Computed values

rVV10 run on BiSbSTe2 in Cm, no. 8, -2% uniaxial deformation along [010] (remark: without LO-TO splitting) finished: top zone-centre optical mode = 205 cm⁻¹
r2SCAN meta-GGA run on Cs2AgIrCl6 (cesium silver iridium chloride) in P-3m1, no. 164 finished: mean atomic volume = 30 Å^3/atom
r2SCAN+D3(BJ) run on TaMoCSe2 in P3m1, no. 156 finished: enthalpy of formation = -0.6 eV per atom
r2SCAN meta-GGA run on Cd2HgZnTe4 (cadmium mercury zinc telluride) in P-4m2, no. 115 finished: mass density = 6.191 g/cm^3, average nearest-neighbor distance = 2.775 angstrom, length of lattice vector a = 4.555 angstrom, lattice parameter c = 12.95 angstrom, mean Te-site bond distance (CN = 4) = 2.795 angstrom
GGA-PBEsol run on MgCdGe2P3As in P1, no. 1, +4.5% uniaxial deformation along [010] finished: mean atomic volume = 23 Å^3/atom
HSE06 hybrid DFT run on intermetallic NbAuLi in Cmme, no. 67, at p = 12 GPa finished: theoretical Eg = 0.0 eV
optB86b-vdW run on intermetallic Hf2MoIn in P4/mmm, no. 123, at p = 2 GPa finished: D(E) averaged from about 0.2 eV below to about 0.2 eV above EF = 0.560 states/eV per atom, mean magnitude of the group velocity on the Fermi surface = 4.260 10⁵ m/s
Stillinger-Weber (force field) run on HgZn4Se4Te in Imm2 (remark: without LO-TO splitting) finished: top zone-centre optical mode = 329 cm⁻¹
SCAN+rVV10 run on intermetallic WRu3Ga2 in P4/mmm, no. 123 finished: D(E) averaged from about 0.4 eV below to about 0.4 eV above EF = 0.526 states/eV per atom
DFT-LDA run on Ba2Ag2SeTeCl2 in P4mm (remark: doubtful: it includes the strain energy of another functional's geometry) finished: enthalpy of formation = -1.5 eV per atom
WC run on Cs2SeF2Cl4 in I4/mmm, +2.25% uniaxial strain along [110] finished: E_strain = 0.171 meV per atom, axial stress under uniaxial loading (tensile positive) = 0.275 GPa
GGA-PBEsol run on intermetallic Hf2Zr4Ni3Ru3 in I4/mmm, no. 139 finished: D(E) averaged from about 0.4 eV below to about 0.4 eV above EF = 0.822 states/eV per atom, G_VRH = 45.47 GPa, Hill-averaged Young's modulus = 125.6 GPa, maximum zone-centre phonon frequency ω_max of the modelled cell = 212.1 cm⁻¹, ν (Hill average) = 0.381, polycrystalline P-wave velocity = 4.831 km/s